First-principles data

PtCsAtO6 (space group P312); DFT (r2SCAN); average Bader volume of Cs 37.1 Å^3; average Bader volume of Pt 12.2 Å^3; average Bader volume of At 12.8 Å^3; average Bader volume of O 15.8 Å^3
VK3O4 (space group I-42m); DFT (r2SCAN); mean Bader effective charge QB of K 0.85 e; mean Bader effective charge QB of V 2.23 e; mean Bader effective charge QB of O -1.20 e
AcBiV2O8 (space group I-4m2); r2SCAN shifted to the HSE06 gap+SOC; ordinary index no at 589 nm (E ⊥ c) 2.12; refractive index along the c axis at 589 nm 2.36
Ag2CuInF6 (space group P21/c); DFT (r2SCAN); formation energy -1.80 eV per atom